## Mg6IrRh2Cu3 [C2/m], at 3 GPa
DFT-HSE06 results
computed energy band gap: 0.00 eV

## Sc2AlN3 [P-3m1], under biaxial strain of -1.5% in the (0001) plane
HSEsol results
volume: 9.9 A^3/atom

## chalcopyrite CuBS2, (110) biaxial strain, ε_∥ = +3%, ε_⊥ = 0
DFT-PBEsol results
lowest q = 0 optical phonon frequency ν_opt (minus sign if imaginary): 96.80 cm-1
average electronic part of the relative permittivity: 8.612
directionally averaged long-wavelength refractive index: 2.935

## Ru3AgNi2 [P3m1]
DFT-PBEsol results
remark: without LO-TO splitting
highest-frequency Γ mode without LO–TO splitting: 286 cm-1

## GeSb2Se2Te2 [R-3m]
r²SCAN+SOC results
computed energy band gap: 0.00 eV

## chalcopyrite CuTlTe2, (001) biaxial strain, ε_∥ = -1.5%, ε_⊥ = 0
DFT-r2SCAN results
mean density of states in a window of roughly ±0.2 eV centred on E_F: 0.063 states/eV per atom
strain energy: 4.354 meV per atom
mean biaxial stress (tension positive): -1.542 GPa

## CdAl2O4 [P-42m]
DFT-r2SCAN results
CBM effective mass: 0.37 m₀

## RbKBr2 [R-3m]
DFT-PBEsol results
low-frequency dielectric constant: 5.3

## RbKBi2F8 [C2/m]
DFT-PBEsol results
G_H: 22.34 GPa
Young's modulus E in the Hill approximation: 57.89 GPa
Poisson's ratio (Hill): 0.295
longitudinal wave velocity of the polycrystalline aggregate: 3.756 km/s
S-wave velocity of the polycrystalline material: 2.024 km/s

## Cu2AgZn [Pm]
PET-OMAD-S (machine-learned potential) results
formation enthalpy: 0.00 eV atom⁻¹

## MgTa2Zr [P4mm], on the lattice of MgHf2Zr
sX-LDA results
mean density of states in a window of roughly ±0.2 eV centred on E_F: 1.038 states/eV per atom
average band velocity magnitude at E_F: 3.078 10⁵ m/s

## K2LiIrBr6 [P-3m1]
DFT-HSE06 results
remark: doubtful
reciprocal of the direction-averaged inverse hole effective mass: 2.020 m₀